Computed values

According to PET-OMAD-S (machine-learned potential), In₃Sb₃P₄As₂ (space group #8) has a lowest optical phonon frequency at Γ (imaginary shown as negative) of 20.86 1/cm.